When C10H18O4Pb (P-1) is calculated with r2SCAN+rVV10, the bulk over shear modulus is 2.08, the longitudinal sound speed is 3.11 km/s, the transverse sound speed is 1.68 km/s, the mean sound speed is 1.88 km/s, the Debye temperature is 271 K and the minimum lattice thermal conductivity is 0.85 W/(m K).